{"formula": "NbRh2", "sg": "#227", "xc": "r²SCAN", "Poisson's ratio (Hill average)": 0.321, "longitudinal speed of sound in a polycrystal [km/s]": 6.056, "transverse speed of sound in a polycrystal [km/s]": 3.112, "elastic Debye temperature [K]": 416.8}
{"formula": "Ta3WB3", "sg": "R3m", "xc": "MS1", "density of states within about 0.2 eV of the Fermi level [states/eV per atom]": 0.418}